Formula, Symmetry, Case, Method, Remark, Result
trigonal InRaO6I, "P312, no. 149", -, r2SCAN, doubtful, hole mass (harmonic mean over directions) 2.845 m_e
Al, P6/mmm, -, r2SCAN, -, density of states within about 0.2 eV of the Fermi level 0.385 states/eV per atom; mean Fermi velocity 15.01 10⁵ m/s
monoclinic ordered Rb0.5K1.5ZnAsH, "Pm, no. 6", -1.2% uniaxial strain along [001], SevenNet-l3i5+D3(BJ) (machine-learned potential), -, "energy relative to the unstrained cell 0.102 meV/atom; uniaxial stress, positive in tension -0.103 GPa"
LuScCu2O4, P-3m1, -, PBEsol, -, shear modulus (Hill average) 40.99 GPa; Young's modulus (Hill average) 112.0 GPa; elastic constant C11 201.9 GPa; elastic constant C12 70.86 GPa; elastic constant C13 106.2 GPa
Nb3VO10, Pm, -, r²SCAN+D3(BJ), doubtful, hole mass (harmonic mean over directions) 3.564 m_e
Cs2ThCl4IBr, Cm, -, PBEsol, -, bulk modulus 10 GPa
HgPb2Br4, C2/m, -, r2SCAN, -, volume 38.9 Å³ per atom
BaRh2GeAs, I4mm, -, rev-vdW-DF2, -, volume 22.0 Å³ per atom
orthorhombic ordered ZnS0.8Te0.2, "Imm2, no. 44", -, PET-OMAD-S+D3(BJ) (machine-learned potential), -, elastic Debye temperature 315.8 K
orthorhombic NiBa2N2, "Fmmm, no. 69", -, SevenNet-l3i5 (machine-learned potential), -, formation energy -0.44 eV per atom
tetragonal Ag3Zr2, "P4/nmm, no. 129", +2% biaxial strain in the (100) plane, PET-MAD-S 1.6 (machine-learned potential), without LO-TO splitting, highest zone-center phonon frequency 198 cm⁻¹
CaSF, C2/m, -, HSE06, -, mean distance from the Ca site to its 4 nearest neighbours 2.351 Å
triclinic ordered Ge0.5SiSn0.5PbC2, "P1, no. 1", -, PET-OMAD-S (machine-learned potential), -, volume 16.1 Å³ per atom
trigonal Sn3Ge8Pb, "P3m1, no. 156", "-2.25% biaxial strain in the (11-20) plane, other dimensions held", rVV10, -, "energy relative to the unstrained cell 10.41 meV/atom; mean in-plane stress, positive in tension -2.589 GPa"
orthorhombic Pd2W, "Immm, no. 71", +1% biaxial strain in the (001) plane, HSEsol, -, lowest optical phonon at the zone centre (negative if imaginary) 117.6 cm⁻¹
tetragonal PdPt6Ti, "P4/mmm, no. 123", +2% biaxial strain in the (001) plane, MACE-MPA-0 (machine-learned potential), without LO-TO splitting, highest zone-center phonon frequency 187 cm⁻¹
ThOsH6, R-3m, +3% biaxial strain in the (10-10) plane, r2SCAN, -, lattice constant c 11.98 Å; density 9.834 g/cm³; mean distance to the nearest neighbour 1.790 Å; shortest distance from Os to its first shell of neighbours 1.688 Å; longest distance from Os to its first shell of neighbours 1.689 Å; strain normal to the (10-10) plane -1.713 %
monoclinic In5N3As2, "C2, no. 5", -, PET-OMAD-S (machine-learned potential), -, elastic Debye temperature 297.7 K
orthorhombic VK2Cl3F, "Immm, no. 71", -, r²SCAN+D3(BJ)-ATM, not the ground state, hole mass (harmonic mean over directions) 2.311 m_e; largest spin moment on one atom 2.365 μB
orthorhombic ordered Al0.6Ga0.4As, "Imm2, no. 44", -, HSE06, without LO-TO splitting, highest zone-center phonon frequency 371 cm⁻¹
tetragonal Co6WTa, "P4/mmm, no. 123", -, MACE-MPA-0 (machine-learned potential), -, volume 12.0 Å³ per atom
trigonal PtTiSSe3, "P3m1, no. 156", -, r²SCAN+D3(BJ), -, density 6.653 g/cm³; mean distance to the nearest neighbour 2.489 Å; lattice constant a 3.604 Å; lattice constant c 11.36 Å; mean distance from the Ti site to its 6 nearest neighbours 2.514 Å
CeCoSi3, Fmm2, -, PBEsol, -, volume 15.6 Å³ per atom
Ti2N2S, P-3m1, on the lattice of Hf2N2S, TPSS, -, density of states within about 0.2 eV of the Fermi level 0.082 states/eV per atom